DFT results

Calculations on the reaction C8H11O2Si* + H2 → C8H12O2Si + H* at a full inhibitor layer of trimethoxy(phenyl)silane (bound by SiPh(OMe)3 + H* → SiC8H11O2* + CH4O; 1.8 per nm²) on OH-terminated amorphous Al2O3 (7.2 OH nm⁻²) (1.11 nm² of surface per supercell) with optB88-vdW//r²SCAN+rVV10 (remark: r2SCAN+rVV10 missed its lab check on layers' densities and losses; a higher saddle may lie on the way; one patch of a glass that a learned potential made; the slab has a lower form) yield a surface reaction barrier starting from the adsorbed state of 2.12 eV and a ΔETS (vs. separated reactants) of 2.00 eV.
Calculations on the reaction Hf(MeCp)2Me2 → Hf(MeCp)Me2* + MeCp* (Hf(MeCp)2Me2 = dimethylbis(methylcyclopentadienyl)hafnium) on clean Mo(110) surface (1.12 nm² of surface per supercell) with RPBE//r²SCAN+rVV10 (remark: not checked against measurements) yield an adsorbed-product state energy with respect to the isolated reactants (with annealing of the surface) of -0.11 eV.